Calculated properties

Task: estimate the r2SCAN+rVV10 result for Ba2Zr3O8 in C2/m (remark: doubtful).
Answer: orientationally averaged effective hole mass (harmonic average) 2.755 m0

Q: What does MS-B86bl give for Nb4IrRhAl6 in No. 164?
A: The volume is 15.5 Å^3/atom.

Task: estimate the r2SCAN result for titanium replacing copper in chalcopyrite copper aluminium ditelluride (1 of 8 replaced).
Answer: lattice parameter a 6.087 angstrom, cell length c 12.07 angstrom, average nearest-neighbor distance at the 4-coordinate dopant site 2.747 angstrom and volume change per atom 2.000 %

Task: estimate the HSEsol result for a neutral phosphorus-on-antimony antisite (site 4 of 7) in In4Ga4PSb7 in No. 6 (supercell of 32 atoms).
Answer: theoretical largest eigenvalue gap in the neighborhood of the Fermi level 0.218 eV and theoretical gap between the highest occupied and lowest unoccupied levels 0.218 eV

Task: estimate the r2SCAN result for the (101) surface of Li4SSe in P4/mmm (16.7 Å film).
Answer: theoretical Eg^dir 3.774 eV

Q: What does r2SCAN give for the (100) surface of BaZnTiSe4 in P4/nbm (8.1 Å film)?
A: The electron affinity is 4.03 eV.

Q: What does r2SCAN+rVV10 give for a neutral scandium-on-aluminum antisite (site 1 of 2) in Sc5Al3 in No. 123 (supercell size: 32 atoms, chemical potential limit: Sc-rich) (remark: doubtful: it includes the strain energy of another functional's geometry)?
A: The energy of formation is 0.28 eV.

Task: estimate the r2SCAN+SOC result for Hf2CN(1 0 0) in No. 129 (t_film = 9.7 Å).
Answer: E_vac − EF 3.20 eV